[phonons alone in r²SCAN, at 300 K] MgIn5S8 in F-43m: conduction-electron mean free path at 300 K calculated with r2SCAN plus any correction for spin-orbit interaction = 4.2 nm, electron-phonon resistivity ρ_e-ph at T = 300 K = 97.12 μΩ·cm
[r²SCAN+rVV10] Lu2CdSe4 in Fd-3m: V/N = 27.1 Å3/atom
[phonons alone in PBEsol, at 300 K] Ti3MoAl2 in P-3m1: electronic mean free path ℓ at T = 300 K = 8.1 nm
[r²SCANh] Zr6Nb2O17 in C2: high-frequency dielectric constant = 5.29, frequency of the lowest-lying optic mode at the zone centre = 8 1/cm, ω_max(Γ) with LO–TO splitting = 851 1/cm
[DFT-r2SCAN] Ba₄Ga₂O₇ in P2₁/c, (0 1 1) facet: specific surface energy = 0.83 J m⁻²
[r²SCAN+U] MgNiMn3O8 in Pmn21: V/N = 10.1 Å3/atom
[r²SCAN with the gap of HSE06, with independent particles] cubic Pb₂ScTaO₆ in Fm-3m: largest principal static electronic refractive index n(0) = 2.42, effective single-oscillator energy = 7.0 eV
[DFT-PBEsol] Zr4Co2N in Fd-3m: computed energy band gap = 0.00 eV